Formula & Symmetry & Method & Remark & Mixing enthalpy with respect to C2/m Y5Si2O12 and C2/m La5Si2O12 [meV atom⁻¹] \\
\hline
La4 O12 Si2 Y1 & Cm, #8 & WC & doubtful: it includes the strain energy of another functional's geometry & 4.820 \\
La3Y2Si2O12 & C2/m & r²SCAN & doubtful: the cell and its end members may not have kept one structure & 0.501 \\